H-phase Ti2AlN(0001) on a cubic Ba3SnO(111) substrate
functional: r2SCAN+rVV10
work of separation per unit area: 2.42 J/m²
shortest interfacial contact distance: 2.09 Å
interfacial contact potential: 2.28 eV

a-ZrO2 with a largely disordered PtY metal gate, with 4.5 O/nm² at the interface
functional: r²SCAN
remark: a learned potential made the glass; this method failed its lab check
metal gate effective work function: 3.547 eV

orthorhombic Si2CN4(100) on a face-centered cubic Rh(111) substrate
functional: r2SCAN+rVV10
remark: this method missed its lab check
high-frequency relative permittivity ε_∞ of the film normal to the interface: 2.89

orthorhombic NiGe(001) on a cubic CaO(100) substrate
functional: r2SCAN+rVV10
remark: this method failed a lab check: work of separation
work of separation per unit area: 1.05 J/m²

a-Al2O3 with a LuW metal gate
functional: r²SCAN
remark: a learned potential made the glass; this method failed a lab check: effective work function on HfO₂
metal gate effective work function: 3.432 eV

crystalline NbW on amorphous Al2O3 with 2 O/nm² between them
functional: r²SCAN
remark: a learned potential made the glass; this method failed its lab check
metal gate effective work function: 4.206 eV

P63mc MgTe(10-10) on P-3m1 SrMg2As2(0001)
functional: r2SCAN+rVV10
work of separation per unit area: 0.82 J/m²
shortest interfacial contact distance: 2.66 Å
interface dipole potential step ΔV: 1.16 eV

a-Al2O3 with a crystalline ScZrN2 metal gate, with 2 O/nm² at the interface
functional: r²SCAN
remark: a learned potential made the glass
vacuum work function of the separated metal slab: 4.674 eV
unrelaxed work of separation: 3.540 J/m²

cubic CeO2(110) on tetragonal AlGaAs2(100) [zincblende (110)]
functional: r2SCAN+rVV10 with HSE06 band edges
VBO (CeO2 relative to AlGaAs2): -2.54 eV
CBO (CeO2 relative to AlGaAs2): -0.81 eV

Ag(001) on N-ended Ta2N(−12−11) (ε-Fe2N structure)
functional: r2SCAN+rVV10
interface separation energy: 2.21 J/m²
work of adhesion (limited to the metal's work of cohesion): 2.21 J/m²
equilibrium contact angle: 45 deg
film–substrate separation: 1.52 Å

tetragonal CdGeAs2(110) on tetragonal CuInSe2(110)
functional: r2SCAN+rVV10 with dielectric-dependent hybrid r2SCAN band edges
remark: not checked against measurements
VBO (CdGeAs2 relative to CuInSe2): 0.29 eV
CBO (CdGeAs2 relative to CuInSe2): -0.03 eV

C54-TiSi2(010)//Si(001) interface, Sb on Si site, 1.35×10¹⁴ per cm²
functional: HSE06
remark: an idealized interface; the same calculation in r2SCAN failed its lab check
n-type Schottky barrier Φ_Bn: 0.26 eV
hole barrier height: 0.89 eV

a-Sc0.6Ti0.4O1.7/4H-SiC heterojunction
functional: r2SCAN with hybrid band edges
remark: a learned potential made the glass; this method failed a lab check: barrier for electrons
ΔE_c (Sc0.6Ti0.4O1.7 minus 4H-SiC): -0.253 eV

MoSi2(110)/Si(111) interface with Te substituted for Si, 1.95×10¹⁴ per cm²
functional: r²SCAN
remark: a lone dopant may differ; an idealized interface; this method failed its lab check
ΔSBH for electrons (doped − undoped): -0.11 eV

Ni3B on Si(110)
functional: r2SCAN with HSE06 band edges
remark: this method failed its lab check
Φ_Bn: 0.51 eV
Φ_Bp: 0.61 eV

a-SrO/4H-SiC heterojunction
functional: r2SCAN with hybrid band edges
remark: a learned potential made the glass
ΔE_v (barrier for holes from 4H-SiC into SrO): 1.859 eV

rhombohedral SrSn2As2(0001) on a tetragonal PdSe(110) substrate
functional: r2SCAN+rVV10
remark: this method failed a lab check: work of separation
work of separation per unit area: 0.44 J/m²

Pd3P in contact with 3C-SiC(110)
functional: r2SCAN with HSE06 band edges
remark: this method failed its lab check
Φ_Bn: 0.39 eV
Φ_Bp: 1.83 eV

P-Ti3AlC(110) on a cubic YB12(110) substrate
functional: r2SCAN+rVV10
work of separation per unit area: 5.60 J/m²
shortest interfacial contact distance: 2.10 Å
interfacial contact potential: -1.98 eV

a-Hf0.8Ti0.2O1.71N0.19/GaN heterojunction
functional: dielectric-dependent PBE0
remark: a learned potential made the glass
calculated insulator band gap: 4.704 eV

CoAl(110) on AlF3(11−20)
functional: r2SCAN+rVV10
film–substrate separation: 2.05 Å

Bi(0001) on SrMoO4(001) (scheelite structure)
functional: r2SCAN+rVV10
remark: this method failed a lab check: a work of adhesion's change between two substrates
interface separation energy: 0.30 J/m²
work of adhesion (limited to the metal's work of cohesion): 0.30 J/m²

cubic ZnTe(110) on cubic InAs(110)
functional: HSE06
remark: this method missed its lab check
CBO (ZnTe relative to InAs): 1.64 eV

B1 ErAs(100) on an orthorhombic MgB4(101) substrate
functional: r2SCAN+rVV10
remark: this method failed a lab check: work of separation
work of separation per unit area: 1.57 J/m²

LaScO3/KNbO3 heterojunction, coherently strained to (001)-oriented NdScO3
functional: a dielectric-dependent hybrid + SOC
remark: this method failed a lab check: barrier for electrons
CBO (KNbO3 relative to LaScO3): -3.156 eV

Fd-3m YRh2(100) on P21 HfZrO4(001) [ferroelectric hafnia (100)]
functional: r2SCAN+rVV10
remark: this method failed a lab check: work of separation
work of separation per unit area: 2.35 J/m²

P4/mcc TaTe4(100) on Pnnm PtO2(100)
functional: r2SCAN+rVV10 with HSE06 band edges
remark: this method failed a lab check: a barrier's change between two metals on one substrate
Φ_Bn: 0.80 eV
Φ_Bp: 1.31 eV

Bi-for-Ge/Si substitution at the NiSi0.5Ge0.5(10-1)/Si0.5Ge0.5(111) heterointerface, 1.88×10¹⁴ per cm²
functional: HSE06
remark: an idealized interface; the same calculation in r2SCAN failed its lab check
energy for Ge-site substitution in the Si0.5Ge0.5 interior with respect to the main interfacial site: 1.14 eV
ΔE vs. main interface site (Ge site, 3rd atomic layer of Si0.5Ge0.5): 0.76 eV
relative energy E_rel at the silicon site in the 1st atomic plane of NiSi0.5Ge0.5 (main interface site taken as zero): 0.01 eV
relative energy E_rel at the germanium site in the 1st atomic plane of NiSi0.5Ge0.5 (main interface site taken as zero): 0.00 eV
energy for Ge-site substitution in the NiSi0.5Ge0.5 interior with respect to the main interfacial site: 0.93 eV

hexagonal YSi2(11-20)/cubic HgF2(111) stack
functional: r2SCAN+rVV10 with HSE06 band edges
remark: this method failed a lab check: a barrier's change between two metals on one substrate
Φ_Bn: -0.17 eV
Φ_Bp: 2.65 eV

monoclinic Gd3BiO3(100) on a half-Heusler ThNiSn(110) substrate
functional: r2SCAN+rVV10
work of separation per unit area: 1.38 J/m²
shortest interfacial contact distance: 2.23 Å
interface dipole potential step ΔV: -0.50 eV

two-layer LuHCl
functional: r2SCAN+rVV10
separation energy per unit area: 0.239 J/m²
interfacial shear stiffness: 12.5 GPa/nm
interlayer gap measured between outermost atom centers: 3.002 Å

a-HfSiO4 with a crystalline TiZrC2 metal gate, with 4.5 O/nm² at the interface
functional: r2SCAN with HSE06 band edges
remark: a learned potential made the glass; doubtful
Φ_Bp: 4.77 eV